## Ga-Zn-O in the amorphous phase (Ga:Zn at. ratio 1:1), Zn atom (neighbours O at 1.88, 2.03, 2.03 and 2.06 Å; H at 2.00 Å; nearest metal Ga at 2.78 Å; 2.0 Å from the defect) at interstitial H (charge 0; as H on metal; nearest metals Zn at 1.7 Å, Zn at 2.0 Å, Ga at 3.0 Å, Ga at 3.1 Å and Ga at 3.1 Å)
HSE06 on r2SCAN geometries results
remark: a learned potential made the glass; the isotropic part lacks core polarization; this form is never the stable one in HSE06
⁶⁷Zn Fermi contact coupling constant: -37.2 MHz
smallest-magnitude principal value of the ⁶⁷Zn hyperfine tensor: -28.8 MHz
principal value of A(⁶⁷Zn) with the second-largest magnitude: -37.0 MHz
⁶⁷Zn hyperfine coupling Azz (largest-magnitude principal value): -45.9 MHz

## gaseous Ru(CO)2⁻, anion of: dicarbonylruthenium
ωB97M-V//ωB97X-D3(BJ) results
ground-state multiplicity: 2

## amorphous Al2O3 with 7.2 OH/nm², reaction [C2H2N3]* + Mo(CO)6 → [C2H2N3]Mo(CO)5* + CO at a full inhibitor layer of 1,2,4-triazole (bound by triazole + OH* → C2H2N3* + H2O; 2.7 per nm²), slab cell with a surface area of 1.11 nm²
ωB97M-V//r2SCAN+rVV10 results
remark: not checked against measurements; an unconfirmed saddle; one patch of a glass that a learned potential made; the slab has a lower form
ETS relative to the separated reactants: 0.87 eV
energy barrier with respect to the adsorbed state: 1.75 eV

## one ruthenium atom on an unsupported 1H-phase WSe2 monolayer with one selenium vacancy on the upper side
RPBE on r2SCAN+rVV10 geometries results
remark: not checked against measurements; from below, a trap on the path costs more to leave; assumes that the spin changes freely
energy barrier for penetration through the sheet from above, measured from the landing site: 3.40 eV
activation energy for passing through the sheet from below, starting from the landing site: 1.00 eV

## the gas-phase dissociative electron attachment e⁻ + GeH(OH)3 → GeH(OH)2 + OH⁻
ωB97M-V//ωB97X-D3(BJ) results
remark: not checked against measurements
Eth (thermochemical, 0 K): 2.76 eV

## a single Si adatom on bare C54-TiSi2(001)
transition-state theory on RPBE with r2SCAN+rVV10's prefactor results
remark: the same calculation in r2SCAN+rVV10 missed its lab check on barriers; the thin slab distorts; the surface is metastable, as it has a lower form
jump rate per path in the next-easiest direction after the easiest at 25 °C: 0.00026 s⁻¹
jump rate per path in the next-easiest direction after the easiest at 100 °C: 0.50 s⁻¹
jump rate per path in the next-easiest direction after the easiest at 250 °C: 2800 s⁻¹
jump rate per path in the next-easiest direction after the easiest at 400 °C: 340000 s⁻¹

## breakdown of Mo(PF2)2(PF3)2 already adsorbed on molybdenum (110) into Mo(PF2)2(PF3)* and PF3*
harmonic transition-state theory on rev-vdW-DF2 results
remark: this method missed its lab check on barriers; only an estimate, as no saddle converged
log10(k1/s⁻¹), forward step, T = 200 °C: 7.9
log10(k1/s⁻¹), forward step, T = 300 °C: 8.9
log10(k1/s⁻¹), forward step, T = 400 °C: 9.7

## Br2 on clean Cu(111), coverage 1.14 per nm², reacted: split into 2 × Br (on Cu), 1 Br-Br bond opened
rev-vdW-DF2 results
remark: the same calculation in r2SCAN+rVV10 missed its lab check
adsorption energy of the reacted state relative to the gas-phase molecule (negative if exothermic): -3.71 eV

## amorphous HfO2 with 6.7 OH/nm², reaction O-H* + MoCl5 → O-MoCl4* + HCl at a full inhibitor layer of butylphosphonic acid (bound by BuPO3H2 + OH* → PC4H10O3* + H2O; 3.3 per nm²), less one molecule per cell,, A = 1.19 nm², P = 10 Pa
transition-state theory on rev-vdW-DF2//r2SCAN+rVV10 results
remark: not checked against measurements; from a constrained structure, not a true saddle; one patch of a glass that a learned potential made; with estimated vibrations
activation energy for reaction out of the adsorbed state from the Arrhenius equation at 400 °C: 0.55 eV
log10(k/s⁻¹) from the adsorbed state at 400 °C: 9.1
log10 of the reaction probability at 400 °C: -1.5

## m-HfO2(001) between two Ti3AlC(001) contacts, O atom (bonded to 2 Hf at 2.00 to 2.03 Å and 1 Ti at 2.15 Å; 2.9 Å from the defect's centre; 2.1 Å into the monoclinic HfO2(001) from the electrode's outer plane) at interstitial N (0.4 Å outside the electrode's outer plane) in a stack
DFT (r2SCAN) results
remark: one small model of the interface; the stack's own moments are left out
O Bader charge (ground state): -1.35 e
screening charge (electrons gained) on the core-hole atom in bands within roughly 1 eV of EF: -0.01

## hydrogen-terminated silicon (110) with one Si-H bond per top-layer atom, etch step (*Si)(*SiH)2SiH + HCl(g) → (*SiH)2SiHCl + *SiH (HCl breaking the Si-Si back bond), 1.25 nm² slab model
transition-state theory on rev-vdW-DF2//r2SCAN+rVV10 results
remark: r2SCAN+rVV10 missed its lab check on barriers
log₁₀ of the barrier-crossing rate (s⁻¹ per free site) from the gas phase at 25 °C and 1 Torr: -28.2
log₁₀ of the barrier-crossing rate (s⁻¹ per free site) from the gas phase at 250 °C and 1 Torr: -14.8
log₁₀ of the barrier-crossing rate (s⁻¹ per free site) from the gas phase at 600 °C and 1 Torr: -7.5
log base 10 of the per-second reaction rate constant of the adsorbed species at 25 °C: -21.7

## the gas-phase dissociation SnCl2 → SnCl + Cl
B2GP-PLYP-D3(BJ)//ωB97X-D3(BJ) results
remark: not checked against measurements
bond cleavage energy at 0 K: 3.90 eV

## ZrReSi [P-62m], r2SCAN structure
LAK results
ballistic-limit conductance per cross-sectional area, current crossing the (0001) plane: 0.279 ×10¹⁵ S/m²
ballistic-limit conductance per cross-sectional area, current crossing the (10-10) plane: 0.133 ×10¹⁵ S/m²
ballistic-limit conductance per cross-sectional area, current crossing the (11-20) plane: 0.139 ×10¹⁵ S/m²
ballistic-limit conductance per cross-sectional area, current crossing the (10-11) plane: 0.262 ×10¹⁵ S/m²

## Sb-doped polar orthorhombic ZrO2 (Pca2₁) with Sb on 12.5% of cation sites and charge-compensating vacancies on 3.12% of O sites, fully relaxed, single Zr28Sb4O62 SQS
hybrid DFT (HSE06) results
remark: not checked against measurements
computed bandgap (counting any defect levels): 3.50 eV

## amorphous InGaZnO4 of low density (4.75 g/cm³), O atom (bonded to 1 In, 1 Ga and 2 Zn at 1.90 to 2.17 Å), defect-free, quenched sample 1
LAK on r2SCAN geometries results
remark: such values missed their lab check; a learned potential made the glass
electric quadrupole coupling constant C_Q of the O-17 nucleus: 1.99 MHz

## amorphous SiO2 with 4.1 OH per nm², reaction O-H* + Ru(cymene)(chd) → O-Ru(chd)(cymene·H)* (Ru(cymene)(chd) = (1,3-cyclohexadiene)(p-cymene)ruthenium) at a full inhibitor layer of bis(dimethylamino)dimethylsilane (bound by SiMe2(NMe2)2 + H* → SiC4H12N* + C2H7N; 2.1 per nm²), 1.45 nm² cell, gas at 10 Pa
transition-state theory on optB88-vdW//r2SCAN+rVV10 results
remark: not checked against measurements; from a constrained structure, not a true saddle; one patch of a glass that a learned potential made; the product can fall back, so it assumes a further step that takes 1 s; the slab has a lower form; with estimated vibrations
lg(r_net / s⁻¹) per site, competing pathways excluded, T = 150 °C: -24.5
lg(r_net / s⁻¹) per site, competing pathways excluded, T = 250 °C: -22.9
lg(r_net / s⁻¹) per site, competing pathways excluded, T = 350 °C: -21.9